Simulation summary

Calculations on Zn4S3Te (P-4m2) with PBEsol yield a calculated bandgap energy of 1.07 eV.
Calculations on RhPd3Zn4 (No. 123) with vdW-DF-C09 yield a density of states within about 0.2 eV of the Fermi energy of 0.230 states/eV per atom.
Calculations on Zn2InGa (No. 123) with HSE06 yield a formation energy from the elements of 0.09 eV/atom.
With PBEsol, we obtain for Na2NiZnO4 (No. 10) (+2.4% uniaxial deformation along [100], cell otherwise fixed) (remark: without LO-TO splitting) an ω_max(Γ) of 530 cm-1.
With PBEsol, we obtain for In3GaP2As2 (No. 156) (remark: without LO-TO splitting) an ω_max(Γ) of 328 cm-1.
With SG4, we obtain for YScInN3 (No. 156) a me* of 0.46 m_0.
Calculations on AgSnGaF6 (No. 143) (ε_biax = -1.5% in the (0001) plane) with r²SCAN yield a unit-cell edge length a of 5.508 Å, a D_calc of 5.618 g cm⁻³ and a strain perpendicular to the (0001) plane of 1.408 %.
Calculations on AgPS (No. 62) (ε_biax = -2.4% in the (001) plane) with SG4 yield a density of states within about 0.4 eV of the Fermi energy of 0.061 states/eV per atom, a strain energy Es of 6.329 meV per atom and an average in-plane stress (tensile positive) of -2.115 GPa.
Calculations on Y3Sc2InN6 (No. 12) (+3.6% uniaxial strain parallel to [010]) with AM05 yield a strain energy Es of 12.90 meV per atom and a σ (uniaxial, tension positive) of 8.411 GPa.
With PET-OMat-S (machine-learned potential), we obtain for Ca4Pt (No. 10) (remark: without LO-TO splitting) an ω_max(Γ) of 199 cm-1.
Calculations on Mg2Y2HgAu3 (I4mm) with LDA yield a volume of 19.8 A^3/atom.
With PBEsol, we obtain for Ag2ZnGa (No. 119) an elastic constant C13 of 86.51 GPa, an elastic constant C33 of 136.3 GPa, an elastic constant C44 of 29.93 GPa, an isotropically averaged Drude plasma energy of 7.049 eV, a ħω_p,ab of 7.827 eV and a Drude plasma energy ħω_p along the c axis of 5.153 eV.
Calculations on tungsten tetraboride (No. 194) with r²SCAN yield a volume of 8.3 A^3/atom.
Calculations on Sr5CaMg2Ag4 (I4/mmm) with rev-vdW-DF2 yield a volume of 31.1 A^3/atom.
With HSE06, we obtain for GaAl3N2P2 (No. 156) a volume of 15.3 A^3/atom.
Calculations on Sr2ZnAl3 (No. 8) with vdW-DF-cx yield a calculated bandgap energy of 0.00 eV.